Simulation summary

Q: What does HISS give for a neutral La vacancy (site 1 of 7) in La13Zn2 in P-1 (30-atom cell)?
A: The density of states N(E) averaged over approximately EF ± 0.4 eV is 1.046 states/eV per atom.

Task: estimate the WC result for NiMg6O8 in #225.
Answer: calculated Eg 1.61 eV